Calculated properties

cubic MnAl₁₂ (space group Im3̄), at 300 K by r2SCAN meta-GGA => 50% thermal conductivity accumulation frequency 108 1/cm, 90% thermal conductivity accumulation frequency 262 1/cm
rhombohedral erbium oxyfluoride, at 600 K by r2SCAN meta-GGA => 50% thermal conductivity accumulation frequency 71 1/cm, 90% thermal conductivity accumulation frequency 220 1/cm
rhombohedral Mn₃WO₆ (space group R3), at 300 K by r²SCAN+U => 50% thermal conductivity accumulation frequency 51 1/cm, 90% thermal conductivity accumulation frequency 145 1/cm
monoclinic ZnMnGa₄S₈ (space group C2), at 600 K by r2SCAN meta-GGA => 50% thermal conductivity accumulation frequency 47 1/cm, 90% thermal conductivity accumulation frequency 83 1/cm
monoclinic GaAl₂As₃ (space group Cc), at 300 K by r2SCAN meta-GGA => 50% thermal conductivity accumulation frequency 50 1/cm, 90% thermal conductivity accumulation frequency 117 1/cm
hexagonal KZn(CO₃)F (space group P6̄c2), at 300 K by r2SCAN meta-GGA => 50% thermal conductivity accumulation frequency 60 1/cm, 90% thermal conductivity accumulation frequency 204 1/cm
trigonal Th₂N₂S (space group P3̄m1), at 600 K by r2SCAN meta-GGA => 50% thermal conductivity accumulation frequency 64 1/cm, 90% thermal conductivity accumulation frequency 138 1/cm
monoclinic Ge(SeO₃)₂ (space group P2₁/c), at 600 K by r2SCAN meta-GGA => 50% thermal conductivity accumulation frequency 53 1/cm, 90% thermal conductivity accumulation frequency 146 1/cm
Sr8Fe2Ru2O13 (space group C2/m), at 300 K by r²SCAN+U => 50% thermal conductivity accumulation frequency 63 1/cm, 90% thermal conductivity accumulation frequency 167 1/cm
monoclinic Cu₂ZnSiTe₂S₂ (space group C2), at 300 K by r2SCAN meta-GGA => 50% thermal conductivity accumulation frequency 36 1/cm, 90% thermal conductivity accumulation frequency 56 1/cm
monoclinic zirconium tritelluride (space group P2₁/m), at 600 K by r²SCAN+rVV10 => 50% thermal conductivity accumulation frequency 43 1/cm, 90% thermal conductivity accumulation frequency 88 1/cm
LaOS (space group Cmce), at 600 K by r2SCAN meta-GGA => 50% thermal conductivity accumulation frequency 62 1/cm, 90% thermal conductivity accumulation frequency 303 1/cm
Hf2TiPt4Sb4 (space group I-42m), at 600 K by r2SCAN meta-GGA => 50% thermal conductivity accumulation frequency 42 1/cm, 90% thermal conductivity accumulation frequency 90 1/cm
Sc3BO6 (space group Cmc21), at 600 K by r2SCAN meta-GGA => 50% thermal conductivity accumulation frequency 95 1/cm, 90% thermal conductivity accumulation frequency 399 1/cm
Ca5FeSi6O18 (space group P-1), at 600 K by r²SCAN+U => 50% thermal conductivity accumulation frequency 66 1/cm, 90% thermal conductivity accumulation frequency 503 1/cm
ZnNi3O7 (space group R-3), at 600 K by r²SCAN+U => 50% thermal conductivity accumulation frequency 83 1/cm, 90% thermal conductivity accumulation frequency 226 1/cm
monoclinic bismuth nickel manganese oxide (space group C2/c), at 300 K by r²SCAN+U => 50% thermal conductivity accumulation frequency 43 1/cm, 90% thermal conductivity accumulation frequency 203 1/cm
monoclinic barium metasilicate (space group C2/c), at 300 K by r2SCAN meta-GGA => 50% thermal conductivity accumulation frequency 42 1/cm, 90% thermal conductivity accumulation frequency 94 1/cm
BaNbVO6 (space group P3), at 300 K by r2SCAN meta-GGA => 50% thermal conductivity accumulation frequency 50 1/cm, 90% thermal conductivity accumulation frequency 179 1/cm
tetragonal AgCu₂TaS₄ (space group P4̄2m), at 300 K by r2SCAN meta-GGA => 50% thermal conductivity accumulation frequency 25 1/cm, 90% thermal conductivity accumulation frequency 68 1/cm
rhombohedral AcHICl (space group R3m), at 300 K by r²SCAN+rVV10 => 50% thermal conductivity accumulation frequency 37 1/cm, 90% thermal conductivity accumulation frequency 80 1/cm
tetragonal BaPr₂CoS₅ (space group I4/mcm), at 300 K by r2SCAN meta-GGA => 50% thermal conductivity accumulation frequency 41 1/cm, 90% thermal conductivity accumulation frequency 135 1/cm
tetragonal dihafnium silicide (space group I4/mcm), at 600 K by r2SCAN meta-GGA => 50% thermal conductivity accumulation frequency 86 1/cm, 90% thermal conductivity accumulation frequency 118 1/cm
orthorhombic Cu₂ZnSiSe₂S₂ (space group Fmm2), at 600 K by r2SCAN meta-GGA => 50% thermal conductivity accumulation frequency 36 1/cm, 90% thermal conductivity accumulation frequency 65 1/cm
SrTaAsO6 (space group P312), at 600 K by r2SCAN meta-GGA => 50% thermal conductivity accumulation frequency 58 1/cm, 90% thermal conductivity accumulation frequency 155 1/cm
monoclinic Gd₂GeO₅ (space group P2₁/c), at 300 K by r2SCAN meta-GGA => 50% thermal conductivity accumulation frequency 53 1/cm, 90% thermal conductivity accumulation frequency 185 1/cm
trigonal BaPdV₂O₈ (space group P3̄), at 600 K by r2SCAN meta-GGA => 50% thermal conductivity accumulation frequency 62 1/cm, 90% thermal conductivity accumulation frequency 514 1/cm
monoclinic KSbS₂ (space group C2/c), at 300 K by r²SCAN+rVV10 => 50% thermal conductivity accumulation frequency 33 1/cm, 90% thermal conductivity accumulation frequency 143 1/cm
monoclinic zinc metagermanate (space group C2/c), at 600 K by r2SCAN meta-GGA => 50% thermal conductivity accumulation frequency 59 1/cm, 90% thermal conductivity accumulation frequency 251 1/cm
kagome Fe₃Sn₂, at 600 K by r2SCAN meta-GGA => 50% thermal conductivity accumulation frequency 61 1/cm, 90% thermal conductivity accumulation frequency 197 1/cm
trigonal Ba₃Ge₆O₉N₄ (space group P3), at 600 K by r2SCAN meta-GGA => 50% thermal conductivity accumulation frequency 38 1/cm, 90% thermal conductivity accumulation frequency 174 1/cm
matlockite-type SrClF (space group P4/nmm), at 600 K by r2SCAN meta-GGA => 50% thermal conductivity accumulation frequency 74 1/cm, 90% thermal conductivity accumulation frequency 229 1/cm